First-principles data

an isolated Na⁰–Sb⁰ atom pair (lowest electronic state found, spin-unrestricted) was studied in scalar-relativistic r2SCAN, where its expectation value of the total spin-squared operator S² at r = 0.5 Å equals 0.00, its expectation value of the total spin-squared operator S² at r = 0.6 Å equals 0.00, its expectation value of the total spin-squared operator S² at r = 0.7 Å equals 0.00, its expectation value of the total spin-squared operator S² at r = 0.8 Å equals 0.00, its expectation value of the total spin-squared operator S² at r = 0.9 Å equals 0.00 and its expectation value of the total spin-squared operator S² at r = 1 Å equals 0.00.

an isolated Mg⁰–Ca⁰ atom pair (lowest electronic state found, spin-unrestricted) was studied in scalar-relativistic r2SCAN, where its expectation value of the total spin-squared operator S² at r = 0.9 Å equals 1.00, its expectation value of the total spin-squared operator S² at r = 1 Å equals 1.00, its expectation value of the total spin-squared operator S² at r = 1.1 Å equals 2.08, its expectation value of the total spin-squared operator S² at r = 1.2 Å equals 2.02, its expectation value of the total spin-squared operator S² at r = 1.3 Å equals 2.03 and its expectation value of the total spin-squared operator S² at r = 1.4 Å equals 2.03.

Within scalar-relativistic r2SCAN, an isolated In⁰–Ta⁰ atom pair (lowest electronic state found, spin-unrestricted) is found to have an expectation value of the total spin-squared operator S² at r = 0.4 Å of 3.03, an expectation value of the total spin-squared operator S² at r = 0.45 Å of 2.03, an expectation value of the total spin-squared operator S² at r = 0.5 Å of 2.01, an expectation value of the total spin-squared operator S² at r = 0.6 Å of 2.02, an expectation value of the total spin-squared operator S² at r = 0.7 Å of 2.02 and an expectation value of the total spin-squared operator S² at r = 0.8 Å of 2.02.

an isolated pair of neutral Li and Cd atoms (lowest electronic state found, spin-unrestricted) was studied in scalar-relativistic r2SCAN, where its expectation value of the total spin-squared operator S² at r = 0.1 Å equals 3.75, its expectation value of the total spin-squared operator S² at r = 0.125 Å equals 3.75, its expectation value of the total spin-squared operator S² at r = 0.15 Å equals 3.75, its expectation value of the total spin-squared operator S² at r = 0.2 Å equals 3.75, its expectation value of the total spin-squared operator S² at r = 0.25 Å equals 0.76 and its expectation value of the total spin-squared operator S² at r = 0.3 Å equals 0.76.

Within scalar-relativistic r2SCAN, an isolated Cr⁰–Lu⁰ atom pair (lowest electronic state found, spin-unrestricted) is found to have an expectation value of the total spin-squared operator S² at r = 0.3 Å of 0.76, an expectation value of the total spin-squared operator S² at r = 0.35 Å of 0.76, an expectation value of the total spin-squared operator S² at r = 0.4 Å of 0.77, an expectation value of the total spin-squared operator S² at r = 0.45 Å of 0.78, an expectation value of the total spin-squared operator S² at r = 0.5 Å of 0.77 and an expectation value of the total spin-squared operator S² at r = 0.6 Å of 0.76.

Within scalar-relativistic r2SCAN, an isolated C⁰–Kr⁰ atom pair (lowest electronic state found, spin-unrestricted) is found to have an expectation value of the total spin-squared operator S² at r = 0.4 Å of 6.00, an expectation value of the total spin-squared operator S² at r = 0.45 Å of 2.00, an expectation value of the total spin-squared operator S² at r = 0.5 Å of 2.00, an expectation value of the total spin-squared operator S² at r = 0.6 Å of 2.01, an expectation value of the total spin-squared operator S² at r = 0.7 Å of 2.01 and an expectation value of the total spin-squared operator S² at r = 0.8 Å of 2.01.

an isolated pair of neutral N and S atoms (lowest electronic state found, spin-unrestricted) was studied in scalar-relativistic r2SCAN, where its expectation value of the total spin-squared operator S² at r = 0.1 Å equals 3.75, its expectation value of the total spin-squared operator S² at r = 0.125 Å equals 3.75, its expectation value of the total spin-squared operator S² at r = 0.15 Å equals 3.75, its expectation value of the total spin-squared operator S² at r = 0.2 Å equals 0.76, its expectation value of the total spin-squared operator S² at r = 0.25 Å equals 0.76 and its expectation value of the total spin-squared operator S² at r = 0.3 Å equals 0.76.

an isolated Al⁰–Cr⁰ atom pair (lowest electronic state found, spin-unrestricted) was studied in scalar-relativistic r2SCAN, where its expectation value of the total spin-squared operator S² at r = 1.6 Å equals 4.28, its expectation value of the total spin-squared operator S² at r = 1.8 Å equals 9.10, its expectation value of the total spin-squared operator S² at r = 2 Å equals 9.30, its expectation value of the total spin-squared operator S² at r = 2.2 Å equals 9.46 and its expectation value of the total spin-squared operator S² at r = 2.4 Å equals 8.94.

Within scalar-relativistic r2SCAN, an isolated Ar⁰–Ti⁰ atom pair (lowest electronic state found, spin-unrestricted) is found to have an expectation value of the total spin-squared operator S² at r = 1.8 Å of 6.00, an expectation value of the total spin-squared operator S² at r = 2 Å of 6.00, an expectation value of the total spin-squared operator S² at r = 2.2 Å of 6.00, an expectation value of the total spin-squared operator S² at r = 2.4 Å of 6.00, an expectation value of the total spin-squared operator S² at r = 2.6 Å of 6.00 and an expectation value of the total spin-squared operator S² at r = 2.8 Å of 6.00.

an isolated Tc⁰–Cs⁰ atom pair (lowest electronic state found, spin-unrestricted) was studied in scalar-relativistic r2SCAN, where its expectation value of the total spin-squared operator S² at r = 0.8 Å equals 0.00, its expectation value of the total spin-squared operator S² at r = 0.9 Å equals 0.00, its expectation value of the total spin-squared operator S² at r = 1 Å equals 0.00, its expectation value of the total spin-squared operator S² at r = 1.1 Å equals 0.00, its expectation value of the total spin-squared operator S² at r = 1.2 Å equals 0.00 and its expectation value of the total spin-squared operator S² at r = 1.3 Å equals 2.01.

Within scalar-relativistic r2SCAN, an isolated Co⁰–Ba⁰ atom pair (lowest electronic state found, spin-unrestricted) is found to have an expectation value of the total spin-squared operator S² at r = 1.3 Å of 0.75, an expectation value of the total spin-squared operator S² at r = 1.4 Å of 0.75, an expectation value of the total spin-squared operator S² at r = 1.5 Å of 0.75, an expectation value of the total spin-squared operator S² at r = 1.6 Å of 0.75, an expectation value of the total spin-squared operator S² at r = 1.8 Å of 0.76 and an expectation value of the total spin-squared operator S² at r = 2 Å of 0.90.

Within scalar-relativistic r2SCAN, an isolated pair of neutral Ne and Tc atoms (lowest electronic state found, spin-unrestricted) is found to have an expectation value of the total spin-squared operator S² at r = 1.1 Å of 0.77, an expectation value of the total spin-squared operator S² at r = 1.2 Å of 3.78, an expectation value of the total spin-squared operator S² at r = 1.3 Å of 3.78, an expectation value of the total spin-squared operator S² at r = 1.4 Å of 3.77, an expectation value of the total spin-squared operator S² at r = 1.5 Å of 3.77 and an expectation value of the total spin-squared operator S² at r = 1.6 Å of 3.78.

Within scalar-relativistic r2SCAN, an isolated pair of neutral Mg and Sn atoms (lowest electronic state found, spin-unrestricted) is found to have an expectation value of the total spin-squared operator S² at r = 1.1 Å of 2.01, an expectation value of the total spin-squared operator S² at r = 1.2 Å of 2.01, an expectation value of the total spin-squared operator S² at r = 1.3 Å of 2.01, an expectation value of the total spin-squared operator S² at r = 1.4 Å of 2.04, an expectation value of the total spin-squared operator S² at r = 1.5 Å of 2.05 and an expectation value of the total spin-squared operator S² at r = 1.6 Å of 2.06.

an isolated K⁰–As⁰ atom pair (lowest electronic state found, spin-unrestricted) was studied in scalar-relativistic r2SCAN, where its expectation value of the total spin-squared operator S² at r = 0.2 Å equals 2.00, its expectation value of the total spin-squared operator S² at r = 0.25 Å equals 2.01, its expectation value of the total spin-squared operator S² at r = 0.3 Å equals 2.01, its expectation value of the total spin-squared operator S² at r = 0.35 Å equals 2.01, its expectation value of the total spin-squared operator S² at r = 0.4 Å equals 2.01 and its expectation value of the total spin-squared operator S² at r = 0.45 Å equals 2.01.

an isolated pair of neutral He and Ni atoms (lowest electronic state found, spin-unrestricted) was studied in scalar-relativistic r2SCAN, where its expectation value of the total spin-squared operator S² at r = 1.2 Å equals 0.16, its expectation value of the total spin-squared operator S² at r = 1.3 Å equals 0.47, its expectation value of the total spin-squared operator S² at r = 1.4 Å equals 0.66, its expectation value of the total spin-squared operator S² at r = 1.5 Å equals 2.01, its expectation value of the total spin-squared operator S² at r = 1.6 Å equals 2.01 and its expectation value of the total spin-squared operator S² at r = 1.8 Å equals 2.01.

an isolated Be⁰–Hg⁰ atom pair (lowest electronic state found, spin-unrestricted) was studied in scalar-relativistic r2SCAN, where its expectation value of the total spin-squared operator S² at r = 1 Å equals 2.01, its expectation value of the total spin-squared operator S² at r = 1.1 Å equals 2.01, its expectation value of the total spin-squared operator S² at r = 1.2 Å equals 2.01, its expectation value of the total spin-squared operator S² at r = 1.3 Å equals 2.01, its expectation value of the total spin-squared operator S² at r = 1.4 Å equals 2.01 and its expectation value of the total spin-squared operator S² at r = 1.5 Å equals 2.01.

an isolated pair of neutral Rb and Zr atoms (lowest electronic state found, spin-unrestricted) was studied in scalar-relativistic r2SCAN, where its expectation value of the total spin-squared operator S² at r = 1.3 Å equals 3.76, its expectation value of the total spin-squared operator S² at r = 1.4 Å equals 3.76, its expectation value of the total spin-squared operator S² at r = 1.5 Å equals 3.99, its expectation value of the total spin-squared operator S² at r = 1.6 Å equals 3.87, its expectation value of the total spin-squared operator S² at r = 1.8 Å equals 3.78 and its expectation value of the total spin-squared operator S² at r = 2 Å equals 3.79.

an isolated Y⁰–Cd⁰ atom pair (lowest electronic state found, spin-unrestricted) was studied in scalar-relativistic r2SCAN, where its expectation value of the total spin-squared operator S² at r = 0.3 Å equals 0.78, its expectation value of the total spin-squared operator S² at r = 0.35 Å equals 3.76, its expectation value of the total spin-squared operator S² at r = 0.4 Å equals 3.75, its expectation value of the total spin-squared operator S² at r = 0.45 Å equals 3.77, its expectation value of the total spin-squared operator S² at r = 0.5 Å equals 3.76 and its expectation value of the total spin-squared operator S² at r = 0.6 Å equals 8.75.

an isolated K⁰–Tl⁰ atom pair (lowest electronic state found, spin-unrestricted) was studied in scalar-relativistic r2SCAN, where its expectation value of the total spin-squared operator S² at r = 1.3 Å equals 2.01, its expectation value of the total spin-squared operator S² at r = 1.4 Å equals 2.01, its expectation value of the total spin-squared operator S² at r = 1.5 Å equals 2.01, its expectation value of the total spin-squared operator S² at r = 1.6 Å equals 2.01, its expectation value of the total spin-squared operator S² at r = 1.8 Å equals 2.01 and its expectation value of the total spin-squared operator S² at r = 2 Å equals 2.01.

an isolated Li⁰–Co⁰ atom pair (lowest electronic state found, spin-unrestricted) was studied in scalar-relativistic r2SCAN, where its expectation value of the total spin-squared operator S² at r = 0.3 Å equals 0.00, its expectation value of the total spin-squared operator S² at r = 0.35 Å equals 0.00, its expectation value of the total spin-squared operator S² at r = 0.4 Å equals 0.00, its expectation value of the total spin-squared operator S² at r = 0.45 Å equals 0.00, its expectation value of the total spin-squared operator S² at r = 0.5 Å equals 0.00 and its expectation value of the total spin-squared operator S² at r = 0.6 Å equals 0.00.

Within scalar-relativistic r2SCAN, an isolated pair of neutral Ta and Ir atoms (lowest electronic state found, spin-unrestricted) is found to have an expectation value of the total spin-squared operator S² at r = 1.6 Å of 0.79, an expectation value of the total spin-squared operator S² at r = 1.8 Å of 2.02 and an expectation value of the total spin-squared operator S² at r = 2 Å of 2.02.

an isolated Y⁰–Ir⁰ atom pair (lowest electronic state found, spin-unrestricted) was studied in scalar-relativistic r2SCAN, where its expectation value of the total spin-squared operator S² at r = 0.8 Å equals 0.27, its expectation value of the total spin-squared operator S² at r = 0.9 Å equals 0.00, its expectation value of the total spin-squared operator S² at r = 1 Å equals 0.00, its expectation value of the total spin-squared operator S² at r = 1.1 Å equals 0.00, its expectation value of the total spin-squared operator S² at r = 1.2 Å equals 0.00 and its expectation value of the total spin-squared operator S² at r = 1.3 Å equals 0.00.

Within scalar-relativistic r2SCAN, an isolated K⁰–Ca⁰ atom pair (lowest electronic state found, spin-unrestricted) is found to have an expectation value of the total spin-squared operator S² at r = 1.8 Å of 0.78, an expectation value of the total spin-squared operator S² at r = 2 Å of 0.84, an expectation value of the total spin-squared operator S² at r = 2.2 Å of 0.88, an expectation value of the total spin-squared operator S² at r = 2.4 Å of 0.90, an expectation value of the total spin-squared operator S² at r = 2.6 Å of 0.92 and an expectation value of the total spin-squared operator S² at r = 2.8 Å of 0.93.

an isolated K⁰–Ba⁰ atom pair (lowest electronic state found, spin-unrestricted) was studied in scalar-relativistic r2SCAN, where its expectation value of the total spin-squared operator S² at r = 2 Å equals 0.92, its expectation value of the total spin-squared operator S² at r = 2.2 Å equals 0.97, its expectation value of the total spin-squared operator S² at r = 2.4 Å equals 0.99, its expectation value of the total spin-squared operator S² at r = 2.6 Å equals 1.01, its expectation value of the total spin-squared operator S² at r = 2.8 Å equals 1.02 and its expectation value of the total spin-squared operator S² at r = 3 Å equals 1.02.

an isolated pair of neutral Br and Ag atoms (lowest electronic state found, spin-unrestricted) was studied in scalar-relativistic r2SCAN, where its expectation value of the total spin-squared operator S² at r = 0.7 Å equals 0.39, its expectation value of the total spin-squared operator S² at r = 0.8 Å equals 0.00, its expectation value of the total spin-squared operator S² at r = 0.9 Å equals 0.00, its expectation value of the total spin-squared operator S² at r = 1 Å equals 0.00, its expectation value of the total spin-squared operator S² at r = 1.1 Å equals 0.00 and its expectation value of the total spin-squared operator S² at r = 1.2 Å equals 0.00.

Within scalar-relativistic r2SCAN, an isolated pair of neutral Tc and Pb atoms (lowest electronic state found, spin-unrestricted) is found to have an expectation value of the total spin-squared operator S² at r = 1.5 Å of 0.76, an expectation value of the total spin-squared operator S² at r = 1.6 Å of 3.80, an expectation value of the total spin-squared operator S² at r = 1.8 Å of 3.83, an expectation value of the total spin-squared operator S² at r = 2 Å of 3.96, an expectation value of the total spin-squared operator S² at r = 2.2 Å of 4.19 and an expectation value of the total spin-squared operator S² at r = 2.4 Å of 4.53.

an isolated Ar⁰–Lu⁰ atom pair (lowest electronic state found, spin-unrestricted) was studied in scalar-relativistic r2SCAN, where its expectation value of the total spin-squared operator S² at r = 0.3 Å equals 0.75, its expectation value of the total spin-squared operator S² at r = 0.35 Å equals 0.76, its expectation value of the total spin-squared operator S² at r = 0.4 Å equals 0.75, its expectation value of the total spin-squared operator S² at r = 0.45 Å equals 0.75, its expectation value of the total spin-squared operator S² at r = 0.5 Å equals 0.75 and its expectation value of the total spin-squared operator S² at r = 0.6 Å equals 0.75.

an isolated pair of neutral Fe and Bi atoms (lowest electronic state found, spin-unrestricted) was studied in scalar-relativistic r2SCAN, where its expectation value of the total spin-squared operator S² at r = 0.8 Å equals 3.76, its expectation value of the total spin-squared operator S² at r = 0.9 Å equals 3.76, its expectation value of the total spin-squared operator S² at r = 1 Å equals 0.76, its expectation value of the total spin-squared operator S² at r = 1.1 Å equals 3.76, its expectation value of the total spin-squared operator S² at r = 1.2 Å equals 3.76 and its expectation value of the total spin-squared operator S² at r = 1.3 Å equals 0.93.

Within scalar-relativistic r2SCAN, an isolated F⁰–Ba⁰ atom pair (lowest electronic state found, spin-unrestricted) is found to have an expectation value of the total spin-squared operator S² at r = 0.5 Å of 3.77, an expectation value of the total spin-squared operator S² at r = 0.6 Å of 0.76, an expectation value of the total spin-squared operator S² at r = 0.7 Å of 0.75, an expectation value of the total spin-squared operator S² at r = 0.8 Å of 0.76, an expectation value of the total spin-squared operator S² at r = 0.9 Å of 0.75 and an expectation value of the total spin-squared operator S² at r = 1 Å of 0.75.

Within scalar-relativistic r2SCAN, an isolated Li⁰–C⁰ atom pair (lowest electronic state found, spin-unrestricted) is found to have an expectation value of the total spin-squared operator S² at r = 0.05 Å of 0.75, an expectation value of the total spin-squared operator S² at r = 0.07 Å of 0.75, an expectation value of the total spin-squared operator S² at r = 0.1 Å of 0.75, an expectation value of the total spin-squared operator S² at r = 0.125 Å of 0.75, an expectation value of the total spin-squared operator S² at r = 0.15 Å of 0.75 and an expectation value of the total spin-squared operator S² at r = 0.2 Å of 0.75.

an isolated B⁰–C⁰ atom pair (lowest electronic state found, spin-unrestricted) was studied in scalar-relativistic r2SCAN, where its expectation value of the total spin-squared operator S² at r = 1.2 Å equals 3.76.

an isolated As⁰–Sb⁰ atom pair (lowest electronic state found, spin-unrestricted) was studied in scalar-relativistic r2SCAN, where its expectation value of the total spin-squared operator S² at r = 0.3 Å equals 0.00, its expectation value of the total spin-squared operator S² at r = 0.35 Å equals 0.00, its expectation value of the total spin-squared operator S² at r = 0.4 Å equals 2.00, its expectation value of the total spin-squared operator S² at r = 0.45 Å equals 6.00, its expectation value of the total spin-squared operator S² at r = 0.5 Å equals 1.02 and its expectation value of the total spin-squared operator S² at r = 0.6 Å equals 2.01.